First-principles data

r2SCAN+D4 predicts that AlGa₃PAs₃ in Pmm2 (biaxial ε_∥ = +1.5%, (001) plane) has a frequency of the lowest Γ-point optical mode (negative values denote imaginary frequencies) of 78.74 cm^-1, an orientationally averaged electronic relative permittivity ε_r,∞ of 10.16 and a zero-frequency electronic refractive index (directional average) of 3.188.